Computed values

When a (101) surface slab of MoCo (~8 Å thick ({111} of the parent cubic lattice), outermost Co replaced by Ir) is calculated with PBEsol, the mean NN distance is 2.568 Å, the distance between the outermost atomic planes is 6.449 Å and the distance from a substituent to the closest unsubstituted atom of the slab is 2.600 Å. We ran PBEsol on a (100)-oriented surface of tetragonal ordered Si1.5Ge0.5C [I-4m2] (film thickness 8.2 Å) and found that its mean NN distance is 1.951 Å, its extent of the slab's atomic coordinates along the surface normal is 8.081 Å and its shortest interatomic contact is 1.808 Å. We ran PBE on a (0001)-oriented surface of trigonal Re2Cr [P-3m1] (film thickness 19.7 Å) (remark: doubtful) and found that its mean NN distance is 2.613 Å, its extent of the slab's atomic coordinates along the surface normal is 17.18 Å and its shortest interatomic contact is 2.565 Å. When a (010)-oriented surface of monoclinic GeSi2N4 [P2_1/m] (film thickness 4.4 Å) is calculated with LDA, the mean NN distance is 1.687 Å, the extent of the slab's atomic coordinates along the surface normal is 3.624 Å and the shortest interatomic contact is 1.604 Å. When monoclinic ordered Hf0.5Zr0.5O2 [C2/m] is calculated with PBE (remark: doubtful: the cell's symmetry or starting geometry may have kept it from a lower structure), the mean NN distance is 2.199 Å and the shortest interatomic contact is 2.195 Å. We ran PBEsol on the (110) surface of Heusler TiRu2Al [Fm-3m] (8.5 Å film) and found that its mean NN distance is 2.534 Å, its extent of the slab's atomic coordinates along the surface normal is 6.452 Å and its shortest interatomic contact is 2.515 Å. We ran PBEsol on a (11-20)-oriented surface of hexagonal MnZnO2 [P-6m2] (film thickness 3.6 Å) (remark: not the ground state) and found that its mean NN distance is 1.957 Å, its extent of the slab's atomic coordinates along the surface normal is 2.002 Å and its shortest interatomic contact is 1.932 Å. We ran PBEsol on a (11-20)-oriented surface of trigonal AlB2N3 [P3m1] (film thickness 5.5 Å) and found that its mean NN distance is 1.502 Å, its extent of the slab's atomic coordinates along the surface normal is 4.862 Å and its shortest interatomic contact is 1.422 Å. When a (11-20)-oriented surface of trigonal HfZr2S6 [P-3m1] (film thickness 4.7 Å) is calculated with LDA, the mean NN distance is 2.476 Å, the extent of the slab's atomic coordinates along the surface normal is 2.762 Å and the shortest interatomic contact is 2.458 Å. When a (0001)-oriented surface of rhombohedral Pt2Bi3Sb [R-3] (film thickness 7.9 Å) is calculated with PBEsol, the mean NN distance is 2.815 Å, the extent of the slab's atomic coordinates along the surface normal is 6.231 Å and the shortest interatomic contact is 2.789 Å. When a (110)-oriented surface of rock-salt hafnium nitride [Fm-3m] (film thickness 11.3 Å) is calculated with PBE, the mean NN distance is 2.208 Å, the extent of the slab's atomic coordinates along the surface normal is 9.477 Å and the shortest interatomic contact is 2.151 Å. When a (001)-oriented surface of orthorhombic Cs2Te (cesium telluride) [Pnma] (film thickness 22.8 Å) is calculated with PBEsol, the mean NN distance is 3.692 Å, the extent of the slab's atomic coordinates along the surface normal is 20.84 Å and the shortest interatomic contact is 3.587 Å.